Computed values

crystal, space group, case, functional, remark, gallium-69 hyperfine parameter along the principal axis of weakest coupling [MHz], gallium-69 hyperfine parameter along the principal axis of second-strongest coupling [MHz], ⁶⁹Ga A-tensor eigenvalue of largest magnitude [MHz]
zinc-blende GaP, F-43m, "Cu on Ga's site, charge -1, spin 1/2, about C1 symmetry, nucleus: Ga with 4 P at 2.34 to 2.37 Å, 3.87 Å from the atom with the most spin", hybrid DFT (HSE06), the isotropic part lacks core polarization, -31.0, -31.6, -33.1